Computed values

Task: estimate the MACE-MPA-0 (machine-learned potential) result for ordered In₀.₂Sc₀.₂Al₀.₆N (#160) (+2.4% [0001] uniaxial strain).
Answer: cell volume per atom 12.7 Å^3/atom

Q: What does GGA-PBEsol give for HfVZn (#129)?
A: The cell volume per atom is 16.3 Å^3/atom.

Q: What does SOGGA11-X give for KGaPH (#156)?
A: The cell volume per atom is 20.2 Å^3/atom.

Q: What does GGA-PBEsol give for ordered HgSn₀.₅Ge₀.₅P₂ (#82)?
A: The cell volume per atom is 23.5 Å^3/atom.

Q: What does BEEF-vdW give for ScZrZn₂ (#38)?
A: The cell volume per atom is 19.3 Å^3/atom.

Task: estimate the LDA result for Ba4O3 (P-43m) (+3.6% biaxial strain in the (111) plane).
Answer: cell volume per atom 30.4 Å^3/atom

Task: estimate the MACE-MPA-0 (machine-learned potential) result for Na₂ScSbS₄ (#10).
Answer: cell volume per atom 22.0 Å^3/atom

Q: What does HSE give for Ca₃Al (#187)?
A: The cell volume per atom is 36.5 Å^3/atom.